Simulation summary

SrCa<sub>3</sub>Zn<sub>6</sub>Ga<sub>2</sub> intermetallic (space group R3m, rhombohedral) by DFT (PBEsol) (remark: without LO-TO splitting) → highest phonon wavenumber at q = 0 (without LO–TO splitting) 197 cm^-1
MgLaRh<sub>4</sub> intermetallic (space group F-43m, cubic) by DFT (PBEsol) (remark: without LO-TO splitting) → highest phonon wavenumber at q = 0 (without LO–TO splitting) 274 cm^-1
ZrTi3N2 (space group Imma), at 2 GPa by DFT (PBEsol) (remark: without LO-TO splitting) → highest phonon wavenumber at q = 0 (without LO–TO splitting) 646 cm^-1
Hg1 Sc2 Se4 (space group P-42m) by DFT (r2SCAN) (remark: without LO-TO splitting) → highest phonon wavenumber at q = 0 (without LO–TO splitting) 284 cm^-1
VWSi<sub>2</sub>C<sub>4</sub> (space group P3m1, trigonal), keeping the NbWSi<sub>2</sub>C<sub>4</sub> lattice by DFT (r2SCAN) (remark: without LO-TO splitting) → highest phonon wavenumber at q = 0 (without LO–TO splitting) 743 cm^-1
MgPbAsP (space group I2<sub>1</sub>2<sub>1</sub>2<sub>1</sub>, orthorhombic) by DFT (PBEsol) (remark: without LO-TO splitting) → highest phonon wavenumber at q = 0 (without LO–TO splitting) 336 cm^-1
SrTlB2O6 (space group R-3) by DFT (PBEsol) (remark: without LO-TO splitting) → highest phonon wavenumber at q = 0 (without LO–TO splitting) 1230 cm^-1
ordered PbGe<sub>0.25</sub>Sn<sub>0.75</sub> (space group Cmm2, orthorhombic), +3.6% [001] uniaxial strain, lateral dimensions fixed by DFT (PBEsol) (remark: without LO-TO splitting) → highest phonon wavenumber at q = 0 (without LO–TO splitting) 178 cm^-1
Au<sub>3</sub>Sn<sub>2</sub>Pb intermetallic (space group R32, rhombohedral) by DFT (PBEsol) (remark: without LO-TO splitting) → highest phonon wavenumber at q = 0 (without LO–TO splitting) 155 cm^-1
GeBi<sub>4</sub>Te<sub>7</sub> (space group P-3m1, trigonal), +4.5% shear, axes [1-100] and [0001] by rVV10 (remark: without LO-TO splitting) → highest phonon wavenumber at q = 0 (without LO–TO splitting) 140 cm^-1
Al1 Cl2 I1 (space group C2/m) by rVV10 (remark: without LO-TO splitting) → highest phonon wavenumber at q = 0 (without LO–TO splitting) 520 cm^-1
Mn<sub>2</sub>CoIn intermetallic (space group F-43m, cubic), -1.5% equibiaxial strain in (111) by hybrid DFT (HSE06) (remark: not the ground state; doubtful; without LO-TO splitting) → highest phonon wavenumber at q = 0 (without LO–TO splitting) 227 cm^-1
AuGeSb (space group P3m1, trigonal) by hybrid DFT (HSE06) (remark: without LO-TO splitting) → highest phonon wavenumber at q = 0 (without LO–TO splitting) 129 cm^-1
Y<sub>3</sub>GaO (yttrium gallium oxide) (space group Pm-3m, cubic) by hybrid DFT (HSE06) (remark: without LO-TO splitting) → highest phonon wavenumber at q = 0 (without LO–TO splitting) 431 cm^-1
MgPt<sub>2</sub>In intermetallic (space group Pmm2, orthorhombic) by DFT (r2SCAN) (remark: without LO-TO splitting) → highest phonon wavenumber at q = 0 (without LO–TO splitting) 248 cm^-1
ZrTiNi<sub>2</sub>Ge<sub>4</sub> (zirconium titanium nickel germanide) (space group P4mm, tetragonal), at a pressure of 10 GPa by DFT (PBEsol) (remark: without LO-TO splitting) → highest phonon wavenumber at q = 0 (without LO–TO splitting) 305 cm^-1